Calculations on the aluminum niobium oxide AlNbO$_{4}$ [Pbcn] with r2SCAN yield a density of 5.07 g/cm³, an energy above competing phases of 17 meV/atom and a cohesive energy of 6.64 eV/atom.

Calculations on Cs$_{10}$MnGa$_{9}$O$_{24}$H$_{4}$ [P1] with r2SCAN+rVV10 yield a density of 4.91 g/cm³, an energy above competing phases of 28 meV/atom and a cohesive energy of 4.30 eV/atom.

With r2SCAN, we obtain for Fe2Co4AlGe [Amm2] (no spin) a density of 8.64 g/cm³, a cohesive energy of 4.20 eV/atom and a states at Fermi level of 1.825 per eV per atom.

With r2SCAN, we obtain for RuLaSiO$_{5}$ [P2$_{1}$/c] (no spin) a density of 5.81 g/cm³ and a cohesive energy of 6.19 eV/atom.

With r2SCAN, we obtain for PtRh3Te8 [P-3m1] a density of 8.48 g/cm³, an energy above competing phases of 17 meV/atom, a cohesive energy of 3.79 eV/atom and a states at Fermi level of 0.45 per eV per atom.

With r2SCAN+U, we obtain for the potassium iron oxide K$_{2}$Fe$_{3}$O$_{4}$ [Ibam] a density of 3.87 g/cm³ and an energy above competing phases of 148 meV/atom.

Calculations on the copper gold selenide CuAuSe [I4$_{1}$/a] with r2SCAN+rVV10 yield a density of 5.08 g/cm³, an energy above competing phases of 285 meV/atom and a cohesive energy of 3.39 eV/atom.

With r2SCAN+rVV10, we obtain for Nb$_{2}$SiO$_{5}$ [C2/m] a density of 5.47 g/cm³, an energy above competing phases of 29 meV/atom and a cohesive energy of 6.82 eV/atom.

Calculations on Fe$_{2}$SiO$_{3}$Se [Ima2] with r2SCAN+rVV10 yield a density of 3.87 g/cm³, an energy above competing phases of 276 meV/atom, a cohesive energy of 5.26 eV/atom and a states at Fermi level of 0.07 per eV per atom.

Calculations on Pr$_{2}$Cd$_{6}$O$_{10}$ [C2/m] with r2SCAN yield a density of 6.73 g/cm³ and an energy above competing phases of 43 meV/atom.

Calculations on CaFeRuO4 [Pnma] with r2SCAN+U yield a density of 4.83 g/cm³.

With r2SCAN+rVV10, we obtain for the platinum tin vanadium selenide Pt$_{2}$SnVSe$_{6}$ [Pnnm] a density of 7.82 g/cm³, an energy above competing phases of 62 meV/atom, a cohesive energy of 4.25 eV/atom and a states at Fermi level of 0.22 per eV per atom.

Calculations on the palladium titanium oxide PdTiO$_{3}$ [R$\bar{3}$] with r2SCAN+U yield a density of 5.92 g/cm³ and an energy above competing phases of 215 meV/atom.

Calculations on YCuTe2 [R-3m] with r2SCAN+rVV10 yield a density of 6.44 g/cm³, an energy above competing phases of 199 meV/atom and a cohesive energy of 4.25 eV/atom.

In experiments on ZnSiP2 (I-42d), the density is 3.39 g/cm³ (X-ray). Calculations on ZnSiP2 [P-4m2] with LAK yield a density of 3.33 g/cm³.

With r2SCAN, we obtain for the molybdenum aluminum carbide MoAl$_{4}$C$_{3}$ [P6$_{3}$/mmc] a density of 4.02 g/cm³, an energy above competing phases of 184 meV/atom, a cohesive energy of 5.41 eV/atom and a states at Fermi level of 0.19 per eV per atom.